DFT results

We ran r2SCAN50 on Sr5Bi2O2 in P4/mmm and found that its computed E<sub>g</sub> is 3.36 eV.